## Mg2ScTa (Pmm2, #25), +1% (001) biaxial strain
vdW-DF2 results
average DOS within approximately ±0.2 eV of the Fermi level: 0.901 states/eV per atom

## Fe2RuNi2 (R-3m)
PBEsol results
average DOS within approximately ±0.2 eV of the Fermi level: 1.150 states/eV per atom
DOS spin polarization near E_F: -23.30 %
largest on-site spin moment: 2.132 μB

## Sc4Te3 (R-3m)
PBEsol results
average DOS within approximately ±0.2 eV of the Fermi level: 0.758 states/eV per atom

## AuZnH2 (P4/mmm, #123)
r2SCAN results
average DOS within approximately ±0.2 eV of the Fermi level: 0.129 states/eV per atom

## Li2GeCrS6 (R3), on the lattice of Li2GeMoS6
PBE results
remark: doubtful
average DOS within approximately ±0.2 eV of the Fermi level: 0.176 states/eV per atom

## Sr2PdTeO6 (I4/m), on the lattice of Sr2NiTeO6
PBEsol results
average DOS within approximately ±0.2 eV of the Fermi level: 0.225 states/eV per atom

## TiMoSe2Te2 (P3m1, #156)
rev-vdW-DF2 results
average DOS within approximately ±0.2 eV of the Fermi level: 0.384 states/eV per atom

## TiAlC2 (P4/mmm, #123)
r2SCAN results
average DOS within approximately ±0.2 eV of the Fermi level: 0.518 states/eV per atom
mean Fermi speed: 4.418 10⁵ m/s
modulus of rigidity (Hill average): 119.2 GPa
Young's modulus (Voigt–Reuss–Hill average): 304.4 GPa
stiffness matrix element C11: 391.1 GPa
stiffness matrix element C12: 166.4 GPa

## ordered Hf0.8Ti0.2N (C2/m, #12)
SCAN results
average DOS within approximately ±0.2 eV of the Fermi level: 0.343 states/eV per atom

## B2 TiFe
PBE results
average DOS within approximately ±0.2 eV of the Fermi level: 0.289 states/eV per atom
mean Fermi speed: 4.574 10⁵ m/s

## NaCl-type GaAs
PBE results
average DOS within approximately ±0.2 eV of the Fermi level: 0.577 states/eV per atom
mean Fermi speed: 9.314 10⁵ m/s

## MoCo (P-6m2, #187)
PW91 results
average DOS within approximately ±0.2 eV of the Fermi level: 1.091 states/eV per atom
mean Fermi speed: 3.631 10⁵ m/s
DOS spin polarization near E_F: -12.93 %
largest on-site spin moment: 0.463 μB